When a P substitutional on N in FeTi3N [Cmcm, No. 63] (on 1 of 6 sublattice sites) is calculated with SevenNet-0 (machine-learned potential), the substitutional energy is 2.77 eV. We ran HSE on a 2D form of MoSnSe4 [Cm, No. 8] (1L) and found that its calculated E_gap is 0.00 eV. We ran GGA-PBEsol on Mo2WTi2Ta [P4/mmm, No. 123] and found that its N(E) within ~0.4 eV of E_F is 1.275 states/eV per atom, its G_H is 46.71 GPa, its E_VRH is 130.4 GPa, its second-order elastic constant C11 is 299.4 GPa, its second-order elastic constant C12 is 157.1 GPa and its second-order elastic constant C13 is 172.2 GPa. We ran GGA-PBEsol on ZnYMg [P-62m, No. 189] and found that its formation energy is -0.28 eV atom⁻¹. We ran HSE on Y2VIr3 [R-3m] and found that its N(E) within ~0.4 eV of E_F is 0.360 states/eV per atom. When Ge substituting for Sb in Ca2Sb2O7 [Fd-3m] (1 in 8) is calculated with PET-OMat-S (machine-learned potential), the substitutional energy is 0.36 eV. When the (100) PbSr4S5 surface [I4/mmm, No. 139] (8.4 Å thick) is calculated with HSE, the nearest-neighbor distance averaged over all atoms is 2.850 Å, the slab thickness between the outermost nuclei is 6.414 Å and the shortest interatomic distance d_min is 2.769 Å. When calcite-type FeBO3 [R-3c, No. 167] is calculated with GGA-PBEsol, the highest spin moment of any atom is 3.622 μ_B. Experimentally, it has an ordered moment of 4.7 μB (for Fe, 77 K).